First-principles data

## isolated Mo adatom on Ir(111) covered with 0.25 ML of I
r²SCAN+rVV10 results
remark: the slab's magnetism may be an artefact; the added element's arrangement is assumed
distance to the closest Ir atom at the transition state for the easiest surface hop: 2.27 Å
height h at the TS of the most favorable hop, above the top atom of the clean surface: -0.38 Å
QTAIM (Bader) charge at the saddle point of the lowest-barrier hop: 1.05 e
magnitude of the Hirshfeld atomic spin population N↑ − N↓ of the adatom at the easiest hop's saddle point: 0.00 μB